Calculated properties

We ran harmonic transition-state theory on optB88-vdW//rev-vdW-DF2 on HCHO* dissociation to HCO* and H* on the Ir(111) surface with 1.9 preadsorbed EtCp ligands per nm² (simulation cell of 1.61 nm² in the surface plane) (remark: the same calculation in rev-vdW-DF2 missed its lab check on clean surfaces' barriers; the saddle is mainly another motion than the bond's breaking) and found that its log10(kf/s⁻¹) at 200 °C is 11.9, its log10(kf/s⁻¹) at 300 °C is 12.1, its log10(kf/s⁻¹) at 400 °C is 12.2 and its log10 of the reverse rate constant in s⁻¹ at 300 °C, per site at unit coverages is 6.6.
We ran harmonic transition-state theory on r2SCAN+rVV10//rev-vdW-DF2 on the reaction Rh(C2H4)2(acac)* → Rh(CH3C(O)CHC(CH2)O)(C2H4)2* + H* on Rh(111) precovered with 15.9 Si per nm² (1.57 nm² cell, acac: acetylacetonate) (remark: the same calculation in rev-vdW-DF2 missed its lab check on clean surfaces' barriers; the slab's lower magnetic state isn't used) and found that its log10(kf/s⁻¹) at 200 °C is -5.9, its log10(kf/s⁻¹) at 300 °C is -2.7, its log10(kf/s⁻¹) at 400 °C is -0.5, its log10 of the reverse rate constant in s⁻¹ at 300 °C, per site at unit coverages is -17.7 and its log10 γ at 300 °C, γ = reaction probability per gas-surface collision is -12.2.
We ran harmonic transition-state theory on optB88-vdW//rev-vdW-DF2 on decomposition of surface-bound BH2OC(CH3)(CHC(CH3)(O)) to adsorbed acetylacetonate and adsorbed BH2 on molybdenum (111) (acac: acetylacetonate) (remark: the same calculation in rev-vdW-DF2 missed its lab check on barriers; a lower, chelated state may have been missed) and found that its log10(kf/s⁻¹) at 200 °C is 9.9, its log10(kf/s⁻¹) at 300 °C is 10.4 and its log10(kf/s⁻¹) at 400 °C is 10.7.
We ran harmonic transition-state theory on rev-vdW-DF2 on the reaction Al(CH3CH(CH2)CH3)(Me-amd)* → Al(Me-amd)* + CH3CH(CH2)CH3* on Al-terminated NiAl(100) (Me-amd: N,N'-dimethylacetamidinate) (remark: this method missed its lab check on barriers) and found that its log10(kf/s⁻¹) at 200 °C is -3.8, its log10(kf/s⁻¹) at 300 °C is -0.8, its log10(kf/s⁻¹) at 400 °C is 1.3 and its log10 of the reverse rate constant in s⁻¹ at 300 °C, per site at unit coverages is -1.7.
When the reaction Ru(C2H5)Cp(CO)2* → Ru(C2H4)Cp(CO)2* + H* on Ru(10-11) is calculated with harmonic transition-state theory on rev-vdW-DF2 (remark: this method missed its lab check on barriers; the barrier may be far too high, as the path may not begin at the reactant's lowest pose), the log10(kf/s⁻¹) at 200 °C is 5.7, the log10(kf/s⁻¹) at 300 °C is 6.9 and the log10(kf/s⁻¹) at 400 °C is 7.8.